{"formula": "Y3Pd2Sn3", "sg": "Cmcm", "xc": "DFT (r2SCAN)", "Vzz(Pd) [×10²¹ V/m²]": 4.66, "quadrupole asymmetry parameter for palladium": 0.12, "absolute value of the nuclear quadrupole coupling constant of palladium [MHz]": 74.3, "Pd NQR frequency ν_NQR (highest line) [MHz]": 22.2}
{"formula": "Y6BiSe4", "sg": "Cmcm", "xc": "r²SCAN+rVV10", "Vzz(Bi) [×10²¹ V/m²]": -30.2, "quadrupole asymmetry parameter for bismuth": 0.76, "absolute value of the nuclear quadrupole coupling constant of bismuth [MHz]": 308, "Bi NQR frequency ν_NQR (highest line) [MHz]": 48.8}
{"formula": "Ca2AgCoN2", "sg": "Pmmm", "xc": "DFT (r2SCAN)", "Vzz(Co) [×10²¹ V/m²]": -1.77, "quadrupole asymmetry parameter for cobalt": 0.89, "absolute value of the nuclear quadrupole coupling constant of cobalt [MHz]": 17.9, "Co NQR frequency ν_NQR (highest line) [MHz]": 3.51}
{"formula": "MoNi3Pd3", "sg": "P63/m", "xc": "DFT (r2SCAN)", "Vzz(Mo) [×10²¹ V/m²]": -1.73, "quadrupole asymmetry parameter for molybdenum": 0.00, "absolute value of the nuclear quadrupole coupling constant of molybdenum [MHz]": 0.919, "Mo NQR frequency ν_NQR (highest line) [MHz]": 0.276, "Vzz(Ni) [×10²¹ V/m²]": -2.56, "quadrupole asymmetry parameter for nickel": 0.93}
{"formula": "Cu7AgAu4", "sg": "C2/m", "xc": "DFT (r2SCAN)", "Vzz(Ag) [×10²¹ V/m²]": 4.45, "quadrupole asymmetry parameter for silver": 0.41}
{"formula": "Ca2CoCuN", "sg": "P4/mmm", "xc": "DFT (r2SCAN)", "Vzz(Ca) [×10²¹ V/m²]": -5.06, "quadrupole asymmetry parameter for calcium": 0.03, "absolute value of the nuclear quadrupole coupling constant of calcium [MHz]": 4.99, "Ca NQR frequency ν_NQR (highest line) [MHz]": 1.07, "Vzz(Co) [×10²¹ V/m²]": -0.58, "quadrupole asymmetry parameter for cobalt": 0.00}
{"formula": "AcH3F6", "sg": "R3m", "xc": "DFT (r2SCAN)", "Vzz(Ac) [×10²¹ V/m²]": -19.6, "quadrupole asymmetry parameter for actinium": 0.00, "Vzz(H) [×10²¹ V/m²]": 1.53, "quadrupole asymmetry parameter for hydrogen": 0.05, "absolute value of the nuclear quadrupole coupling constant of hydrogen [MHz]": 0.106, "H NQR frequency ν_NQR (highest line) [MHz]": 0.081}
{"formula": "Cs2VSeS2", "sg": "C2/m", "xc": "r²SCAN+rVV10", "Vzz(V) [×10²¹ V/m²]": 6.16, "quadrupole asymmetry parameter for vanadium": 0.56, "absolute value of the nuclear quadrupole coupling constant of vanadium [MHz]": 7.75, "V NQR frequency ν_NQR (highest line) [MHz]": 1.61, "Vzz(Se) [×10²¹ V/m²]": -3.56, "quadrupole asymmetry parameter for selenium": 0.49}